First-principles data

[r²SCAN] LaRh3Si7 (R-3c): calculated bandgap = 0.0 eV
[r2SCAN+rVV10] K₃SnGe₂Br₉ (P3̄m1): Bader partial charge averaged over K sites = 0.91 e, Bader partial charge averaged over Sn sites = 1.20 e, Bader partial charge averaged over Ge sites = 0.99 e, Bader partial charge averaged over Br sites = -0.65 e
[r2SCAN+rVV10 shifted to the HSE06 gap] K2Pt(SH)6 (P-3): direct absorption onset at α = 1 μm⁻¹ = 3.18 eV, calculated absorption edge offset above E_g = 0.11 eV, direct absorption onset at α = 10 μm⁻¹ = 3.40 eV, α_dir(589 nm) = 0.00 per μm, theoretical maximum power conversion efficiency of a 0.5 μm thick solar cell from direct absorption = 2.8 %
[r²SCAN] Nb5Zn (P4/mmm): Nb 4d contribution to N(E_F) in states per eV per Nb atom = 0.94, Zn 3d contribution to N(E_F) in states per eV per Zn atom = 0.027
[HSE06] BaAg(SeO₄)₂ (P1̄): largest magnitude of the magnetisation integrated over one Ag-centred atomic sphere = 0.57 μB
[r2SCAN shifted to the HSE06 gap] CaFeOSe (Cmc2₁): long-wavelength index of refraction = 2.18, optical permittivity ε_opt = 4.77, real refractive index (589 nm) = 2.28, long-wavelength refractive-index anisotropy = 0.119, birefringence Δn at 589 nm = 0.155, V_d = 15
[r2SCAN+rVV10] CaAgBi2 (P4/nmm): ε″ (interband, 0.5 eV) = 129, ε″ (interband, 0.75 eV) = 63, ε″ (interband, 1 eV) = 35, ε″ (interband, 1.25 eV) = 17, ε″ (interband, 1.5 eV) = 9.5, ε″ (interband, 2 eV) = 5.3
[r2SCAN+rVV10] Sr2SnS4 (P21/m): conduction-band effective mass = 0.55 m0
[r²SCAN] Ba₃Au₂Zn₂P₄ (P3̄m1): NN Zn–P separation = 2.46 Å, NN Au–P separation = 2.50 Å, NN Ba–P separation = 3.25 Å
[r²SCAN] Mn₃Ni₅ (Cmmm): ε″ (interband, 3 eV) = 19, ε″ (interband, 5 eV) = 6.2
[r²SCAN] SrTiAsO (P6₃mc): DOS at the Fermi level = 0.19 per eV per atom
[r²SCAN] NaTl2Rh3O8 (R3m): optical dielectric constant (real part, 633 nm) = 6.2, dielectric loss factor ε″ at 633 nm wavelength = 1.9